{"compound": "c-silicon", "system": "Nb substitutional (Nb_Si), RTA at 300 K, q = -1, S = 2/2, n_def = 1×10²⁰ cm⁻³, without phonon–carrier scattering", "method": "r2SCAN + T-matrix and Boltzmann transport", "remark": "this method missed its lab check on dopants that give free carriers; leaves out scattering by the defect's spin or reorientation", "ν at 50% cumulative κ_L [THz]": 1.5, "phonon mean free path (MFP) at which cumulative κ reaches 50% of the total [nm]": 1100}
{"compound": "zinc-blende indium(III) arsenide", "space_group": "F-43m, No. 216", "system": "substitutional S impurity at the As site (S_As), defect charge +1, conc. 1E20 cm-3, temp. 300 K, relaxation-time approx., w/o free-carrier scattering", "method": "r2SCAN + T-matrix and Boltzmann transport", "remark": "this method missed its lab check on dopants that give free carriers; the defect's scattering is probably a little low; the host's gap nearly or wholly closes in this functional", "ν at 50% cumulative κ_L [THz]": 1.1, "phonon mean free path (MFP) at which cumulative κ reaches 50% of the total [nm]": 390}
{"compound": "diamond (carbon)", "system": "Sb substitutional (Sb_C), defect charge +1, conc. 1E20 cm-3, temp. 300 K, relaxation-time approx., w/o free-carrier scattering", "method": "HSE06 (partly with r2SCAN force constants) + T-matrix and Boltzmann transport", "remark": "the same calculation in r2SCAN missed its lab check on dopants that give free carriers; from a small supercell, whose images affect the defect strongly", "ν at 50% cumulative κ_L [THz]": 12, "phonon mean free path (MFP) at which cumulative κ reaches 50% of the total [nm]": 120}
{"compound": "4H-silicon carbide", "system": "substitutional Ni impurity at the C site (Ni_C), polytype 4H, site C(k), defect charge +2, Ni off-site after relaxation, similar to interstitial + adjacent vacancy, free-carrier scattering excluded, 1E20 defects/cm3, temperature 300 K, relaxation-time approx.", "method": "PBEsol (partly with r2SCAN force constants) + T-matrix and Boltzmann transport", "remark": "the same calculation in r2SCAN missed its lab check on dopants that give free carriers; the defect's scattering is probably a little low; from a small supercell, whose images affect the defect strongly", "ν at 50% cumulative κ_L [THz]": 2.2, "phonon mean free path (MFP) at which cumulative κ reaches 50% of the total [nm]": 1100}